Simulation summary

Q: What does DFT-HSE06 give for Ti3Rh (Cmcm, #63)?
A: The elastic Debye temperature is 461.6 K.

Q: What does DFT (LDA) give for Ge3Sn2Se2Te3 (C2/m, #12)?
A: The formation energy is -0.2 eV/atom.

Task: estimate the DFT (LDA) result for AgNbN2 (R-3m, #166).
Answer: volume 13 Å³/atom

Q: What does DFT-PBEsol give for In5N2P2Sb (I-4m2, #119)?
A: The density of states within about 0.2 eV of the Fermi level is 0.164 states/eV per atom.

Task: estimate the DFT-HSE06 result for Si2H7NS (Cc, #9) ((001)-plane biaxial strain: -0.75%) (remark: doubtful: the cells may differ in a second way, such as a distortion that only some of them made, so their differences needn't come from the stated change).
Answer: computed band gap 4.0 eV

Q: What does PBEsol+D3 give for AgCuS (Cmcm) (remark: doubtful: it relaxed to a cell whose proportions differ from the given one's by over 8%)?
A: The lowest optical phonon at the zone centre (negative if imaginary) is 46.77 cm⁻¹.

Q: What does DFT-HSE06 give for Co9AgCu2 (P-1, #2)?
A: The computed band gap is 0.0 eV.

Q: What does DFT-HSE06 give for LaHgPb (P6_3mc, #186)?
A: The elastic constant C33 is 68.42 GPa, the elastic constant C44 is 30.99 GPa, the Poisson's ratio (Hill average) is 0.334, the longitudinal speed of sound in a polycrystal is 2.708 km/s, the transverse speed of sound in a polycrystal is 1.351 km/s and the elastic Debye temperature is 147.0 K.

Q: What does HSE06+D3 give for AuCN (R3m)?
A: The computed smallest direct gap is 4.577 eV, the hole mass (harmonic mean over directions) is 1.578 m_e, the elastic constant C11 is 12.63 GPa, the elastic constant C12 is 3.96 GPa, the elastic constant C13 is 3.30 GPa and the elastic constant C33 is 602.0 GPa.

Q: What does HSE12 give for AcFeO6Br (P312)?
A: The magnetic moment is 0.2 μB/atom.

Q: What does HSEsol give for lanthanum carbide (Fm-3m, #225)?
A: The density of states within about 0.2 eV of the Fermi level is 0.698 states/eV per atom and the mean Fermi velocity is 6.531 10⁵ m/s.

Q: What does DFT-PBEsol give for Mn2CoNi3 (Cmmm, #65)?
A: The formation energy is 0.0 eV/atom.

Task: estimate the DFT-r2SCAN result for Ga4In3N7 (R3m, #160).
Answer: bulk modulus 164 GPa

Q: What does DFT-HSE06 give for B3 beryllium selenide ((111)-plane biaxial strain: -1%)?
A: The volume is 17 Å³/atom.

Q: What does DFT-r2SCAN give for anatase titania (+3.38% [001]/[100] shear strain)?
A: The computed band gap is 2.5 eV.
Experimentally, unstrained TiO2 (anatase, I41/amd) has a band gap of 3.2 eV.

Task: estimate the DFT-PBEsol result for GaAl5As4Sb2 (P3m1) (+1.8% shear strain between [0001] and [1-100]).
Answer: energy relative to the unstrained cell 0.678 meV/atom and shear stress 0.487 GPa